First-principles data

formula & space group & method & result \\
\hline
Al$_9$BaRu$_2$ & P6/mmm, No. 191 & r²SCAN & shear modulus of elasticity 43 GPa; Young's modulus 109 GPa \\
B$_6$LiTi$_2$ & C2/m, No. 12 & GGA-PBEsol & crystallographic density D$_x$ 3.67 g/cm³; signed distance to the hull of all other phases (positive above) 83 meV per atom; density of states at the Fermi level 0.15 per eV per atom \\